First-principles data

When cubic Sr3MgO in Pm-3m, cubic is calculated with DFT-LDA, the E_f is -1.22 eV per atom. When rhombohedral Sn3GeC2Pb2 in R3m, rhombohedral is calculated with r2SCAN meta-GGA, the E_f is 0.70 eV per atom. We ran SCAN on Ta4SbC2As in P-6m2 and found that its E_f is -0.46 eV per atom. When cubic CaPdCu4 in F-43m, cubic is calculated with DFT-LDA, the E_f is -0.21 eV per atom.